First-principles data

A Ge substitutional paired with a N interstitial defect in Si (charge -1, C1 symmetry, local vibrational mode: the highest of 2, an asymmetric Si-N-Si stretch) was studied in HSE06 at r2SCAN's lattice, where its harmonic frequency calculated in the 64-atom host supercell with one k-point equals 1206 cm-1.